{"compound": "Ti2YLiO6", "space_group": "R3, No. 146", "system": "ε = +1% along [11-20], all other strain components zero", "method": "LDA", "calculated band gap [eV]": 3.16}